crystal	space group	system	theory	remark	result
freestanding HfO2 membrane with (100) faces and 6 cation layers, derived from the polar oIII polymorph (Pca2_1)	-	polar axis c, 1×2 cell, bare, doped with 1 Al for Hf and 1 interstitial H per 51 Å² cell, dopants in the middle layers	LDA on r²SCAN+rVV10 geometries	not checked against measurements; the doped film is only metastable	reaction energy for Al doping that consumes corundum and H2O and yields monoclinic HfO2 0.460 eV per Al; absolute difference in vacuum-level step between the doped and undoped films 0.09 eV
clean (110) facet of W	-	tetraisopropoxohafnium adsorbed on a full inhibitor layer of aniline (bound by aniline → C6H6N* + ½ H2; 2.0 per nm²), less one molecule per cell,, 1.48 nm² cell	optB88-vdW//r²SCAN+rVV10	not checked against measurements	ΔE_ads for the molecularly adsorbed state (negative = stable) -3.04 eV
the aqueous cleavage of the Si-N bond of Si(NH2)2-NH in the ring Si(NH2)2NH(SiH2NH)2 (a cluster model of silicon nitride) by OH⁻	-	3 further explicit waters, etchant at 1 mol/L, associative path	LC-ωPBE-D3(BJ)/SMD//B3LYP-D4	this method missed its lab check	Gibbs energy of the fourth transition state relative to the separated reactants (Si-N breaks and 2 H transfers, 25 °C) 66.3 kJ/mol; free energy of the product complex with respect to the isolated reactants at 25 °C -22.7 kJ mol⁻¹
a-Ta2O5 with an OH site density of 4.7 sites/nm²	-	reaction O-H* + Ru(EtCp)(dmpd) → O-Ru(dmpd)* + EtCpH (Ru(EtCp)(dmpd) = (2,4-dimethylpentadienyl)(ethylcyclopentadienyl)ruthenium), 1.27 nm² cell, gas at 10 Pa	transition-state theory on HSE06-D3(BJ)//r²SCAN+rVV10	r2SCAN+rVV10 missed its lab check on sticking probabilities; one patch of a glass that a learned potential made; the product can fall back, so it assumes a further step that takes 1 s; the saddle may be that of another motion; the slab has a lower form; with estimated vibrations	log10 of the net rate per site in s⁻¹ at 150 °C, for this reaction in the absence of competing ones -9.6; log10 of the net rate per site in s⁻¹ at 250 °C, for this reaction in the absence of competing ones -7.7; log10 of the net rate per site in s⁻¹ at 350 °C, for this reaction in the absence of competing ones -8.2; log10 of the net rate per site in s⁻¹ at 450 °C, for this reaction in the absence of competing ones -8.0
reaction Al(iPr-amd)(CH3)* → Al(iPr-amd)* + CH3* on Al/Co-terminated CoAl(110)	-	iPr-amd: N,N'-diisopropylacetamidinate	RPBE//rev-vdW-DF2	this method puts whole depositions too far uphill	ΔE_rxn (species adsorbed separately) -0.72 eV
gas-phase bond fission of WOCl2 yielding WCl2 + O	-	-	ωB97M-V//ωB97X-D3(BJ)	not checked against measurements; a ground state's spin is unsure	BDE(0 K) 7.58 eV
dissociative attachment process e + CrOBr → Br + CrO⁻ in the gas phase	-	-	PBE0-D3(BJ)//ωB97X-D3(BJ)	not checked against measurements; a ground state's spin is unsure	thermodynamic threshold (T = 0 K) 2.49 eV
dimerized Si(100) (2×1) with a monolayer of Cl, one on each dimer atom	-	C atom (bonded to 3 H and N; one of 2 alike) of intact adsorbed 1,3-dimethylimidazol-2-ylidene, coverage 0.85 per nm²	r²SCAN ΔSCF on r²SCAN+rVV10 geometries	not checked against measurements; a bond of the surface opens	core-level C 1s binding-energy shift (relative to C bonded to 3 H and N in gaseous IMe) -0.38 eV; initial-state part of the C 1s shift (relative to C bonded to 3 H and N in gaseous IMe) 1.67 eV; final-state (screening) part of the C 1s shift (relative to C bonded to 3 H and N in gaseous IMe) -2.05 eV
the aqueous cleavage of the Si-N bond of Si(NHSiH3)2F-NHSiH3 (a cluster model of silicon nitride) by F⁻ with NH4⁺	-	3 further explicit waters, etchant at 1 mol/L, its parts already together, associative path	ωB97M-V/SMD//B3LYP-D4	this method missed its lab check; ωB97M-V's Si-N barriers are far below those from measured etch rates	ΔE‡_elec(gas) contribution to ΔG‡ (25 °C) -58.5 kJ mol⁻¹; continuum solvation contribution to the Gibbs energy of activation at 25 °C 32.8 kJ mol⁻¹; ΔZPE term of the free-energy barrier ΔG‡ at 25 °C 9.9 kJ mol⁻¹; thermal enthalpy correction to ΔG‡ (excluding ZPE) at 25 °C -1.5 kJ mol⁻¹; entropy correction (-TΔS) to the Gibbs activation energy at 25 °C 60.0 kJ mol⁻¹
amorphous 1:2:1 indium-gallium-zinc oxide	-	O atom (bonded to 1 In and 2 Ga; 2.83 Å from the defect) at interstitial H (charge -1; as a hydroxyl; nearest metals Ga at 2.4 Å, In at 2.5 Å, Ga at 2.8 Å, Ga at 2.9 Å and In at 3.0 Å)	r²SCAN	not checked against measurements; a learned potential made the glass; it may ionize in a larger cell; metals trap two of the electrons, and in HSE06 such forms are almost never as stable as charge +1; includes a lasting rearrangement of the glass; without the cell's charged background, about 0.2 eV higher per unit of positive charge; with the core hole its sign may differ	initial-state chemical shift of the O 1s binding energy from its mean in the defect-free film -0.26 eV; O 1s BE shift (initial state only, same atom, defective minus pristine) -0.17 eV
gas-phase DI channel e⁻ + SbO2Cl → 2e⁻ + SbO2⁺ + Cl	-	-	r²SCAN-D4//ωB97X-D3(BJ)	not checked against measurements; a ground state's spin is unsure	thermodynamic threshold (T = 0 K) 12.59 eV
amorphous In-Ga-Zn oxide (In:Ga:Zn = 2:1:2)	-	H atom (of a hydroxyl; nearest O at 0.983 and 1.97 Å; its O has Ga at 2.00 Å (which has 5 O), In at 2.22 Å (6 O), In at 2.26 Å (5 O)) at interstitial H (charge -1; as a hydroxyl; nearest metals Ga at 2.3 Å, In at 2.4 Å, Zn at 2.7 Å, In at 2.7 Å and Zn at 2.8 Å)	HSE06 on r²SCAN geometries	such values missed their lab check, which had only other elements; a learned potential made the glass; it may ionize in a larger cell; metals trap two of the electrons, and in HSE06 such forms are almost never as stable as charge +1	²H quadrupolar coupling constant (C_Q) 0.245 MHz; EFG asymmetry parameter η 0.01
the gas-phase reaction AlH2(NMe2) → AlH3 + MeN=CH2	-	-	CCSD(T)//PBE0-D3(BJ)	not checked against measurements	molar enthalpy of reaction, Δ_rH_m, at 298 K 188.9 kJ mol⁻¹
Zn-Si co-doped wurtzite AlN with 8.33% Zn and 8.33% Si on the cation sites	-	(0001) film at -3% biaxial strain, one quasi-random Al40Zn4Si4N48 cell, uniform polarization reversal through the layered hexagonal structure	r²SCAN+rVV10	-	V/N_cation at the transition state 18.84 Å3; lattice parameter ratio c/a of the transition-state structure 1.599; calculated band gap (at the transition state) 3.64 eV
bare m-ZrO2(-111) surface	-	Cl atom (bonded to 2 Zr of the surface) of reacted AlCl3 (split into AlCl2 (on O and Zr) and Cl (on Zr)), coverage 0.75 per nm²	r²SCAN ΔSCF on r²SCAN+rVV10 geometries	its lab check passed, but had no case like this; other products may be lower	Cl 2p3/2 XPS binding energy referred to the vacuum level of the surface before adsorption and calibrated to a single measured peak 203.26 eV
half-Heusler MgPtSb	F-43m	-	RPBE	not checked against measurements	ρ₀ × λ, isotropic constant electron mean free path 12.3 ×10⁻¹⁶ Ω m²
Hf substituting for Ga at the 180° domain wall on (10-10) in wurtzite GaN	-	the zigzag inversion boundary IDB*, charge +1, one defect per 99 Å² of wall, wall moving held flat	HSE06 on r²SCAN+rVV10 geometries	not checked against measurements	domain-wall motion barrier without the defect, for the same wall area 3.425 eV
rutile titanium(IV) oxide	-	Ag substitutional on Ti (Ag_Ti), net spin 1 μB at charge -2 and 0 μB at charge -3	HSE06 + one-dimensional multiphonon theory	depends on the cell's size; such values missed their lab check badly, and real capture can be far faster	direct multiphonon electron capture cross-section at 300 K, charge state -2 3.1e-17 cm²; direct multiphonon electron capture cross-section at 150 K, charge state -2 2.2e-17 cm²; direct multiphonon electron capture cross-section at 450 K, charge state -2 5.2e-17 cm²; direct multiphonon electron capture coefficient at 300 K for the defect in charge state -2 3.9e-10 cm³/s; Eσ for electron capture near 300 K, initial charge state q = -2 0.03 eV
dissociative attachment process e + BH2(PH3) → H + BH(PH3)⁻ in the gas phase	-	-	CCSD(T)//ωB97X-D3(BJ)	not checked against measurements	thermodynamic threshold (T = 0 K) 3.70 eV
dissociation of adsorbed CH3NH into adsorbed CH2NH and H on the Si/Ti-terminated Ti5Si3(0001) surface	-	-	r²SCAN+rVV10//rev-vdW-DF2	the same calculation in rev-vdW-DF2 missed its lab check; run without spin, with rev-vdW-DF2's change with spin added; the program warned about an electronic state	activation energy from the adsorbed reactant 0.86 eV
Heusler CuRh2Sn	Fm-3m	r2SCAN structure	r²SCAN+SOC + Boltzmann transport with a constant mean free path	the same calculation in r2SCAN missed its lab check	single-band carrier concentration at 295 K from the absolute value of the mean RH 1.46 ×10²² cm⁻³; Hall-effect mobility at 295 K per nm of carrier mean free path 3.15 cm²/(V s)
bilayer of H-WSTe (Te-W-S from the bottom) on WSe2 in AbA AcA stacking	-	sites lettered from the bottom, anions in capitals, strained to a common lattice	optB86b-vdW	not checked against measurements; sensitive to the choice of valence shells	total energy referenced to the AbA BaB-stacked structure 79.62 meV per unit cell; van der Waals gap (distance between facing atomic planes) 3.932 Å
lead zirconate titanate 50/50	R3m	As substitutional on Pb (As_Pb), on the 3a site with 9 O neighbours at a mean 2.77 Å	r²SCAN	-	Q_Bader(As), q = +3 2.42 e; Q_Bader(As), q = +1 1.80 e
HfO2 in the polar orthorhombic Pca2_1 phase	-	(011) film at -3% biaxial strain, lowest unconstrained path found for polarization reversal in 32 formula units	r²SCAN	not checked against measurements; the path passes a structure below both polar states	ferroelectric switching barrier 17.5 meV per formula unit
bare W(110) versus amorphous Si2N2O with 1.7 NH2, 3.4 OH and 3.4 NH per nm²	-	initial uptake of tetrakis(dimethylamido)hafnium with no inhibitor, precursor at 10 Pa	transition-state theory on r²SCAN+rVV10 (no better than guessing on published processes)	this method missed its lab check on sticking probabilities; first steps on ideal surfaces, not a film's selectivity; one patch of a glass that a learned potential made; the limits are for a further step that takes 1 s or no time; the slab has a lower form; this approach missed its lab check on selectivity; uptake on W(110) may be too high	log10 uptake-rate ratio, W(110) over Si2N2O, at 350 °C (lower bound) 2.0; upper limit of the log10 uptake-rate ratio W(110)/Si2N2O at 350 °C 3
Al-doped Ru(10-11) (one substitutional dopant, site 4.4 Å below the surface)	-	-	r²SCAN+rVV10 on rescaled rev-vdW-DF2 geometries	the same calculation in rev-vdW-DF2 missed its lab check on pure metals	reaction energy ΔE for host + Al(s) → Al-substituted host + Ru(s) -0.71 eV
one Zn atom on free-standing pristine monolayer GaSe	-	-	rev-vdW-DF2 on r²SCAN+rVV10 geometries	not checked against measurements	penetration barrier through the sheet from the landing site 2.18 eV
the gas-phase reaction Pt(MeCp)(CH3)3 → Pt(CH3)3 + MeCp	-	-	r²SCAN+rVV10//PBE0-D3(BJ)	not checked against measurements	298 K enthalpy of reaction 281.6 kJ mol⁻¹
the reaction TiBr2* → TiBr* + Br* on Si-terminated C49-TiSi2(021) (axes a < c < b)	-	-	r²SCAN+rVV10//rev-vdW-DF2	this method puts whole depositions too far uphill	ΔE_rxn (species adsorbed separately) -0.36 eV
the reaction Mo(Cp)* + H* → Mo* + CpH* on Si-terminated tetragonal MoSi2(112)	-	-	RPBE//rev-vdW-DF2	this method puts whole depositions too far uphill	ΔE_rxn (species adsorbed separately) 2.06 eV
clean Si(001)-2×1	-	reaction PH3(g) → PH2* + H* (dissociative adsorption; PH2 goes to the Si atom and H to the P atom) at the two atoms of one dimer (bare Si and bare P), 2.36 nm² cell	r²SCAN+rVV10	the adsorbed state is at another site	zero-point energy correction to the activation energy from the adsorbed state -0.10 eV; ZPE(adsorbed state before reaction) − ZPE(separated reactants) 0.09 eV
amorphous SiO2 on rutile SnO2(101)	-	O atom (bonded to 1 Si at 1.69 Å and 2 Sn at 2.05 to 2.08 Å; 0.7 Å into the rutile SnO2 from the interface) in a stack	HSE06 ΔSCF	atoms' shifts narrowly missed their lab check; one small model of the interface	core-level O 1s binding-energy shift (relative to the mean line inside the rutile SnO2) 1.08 eV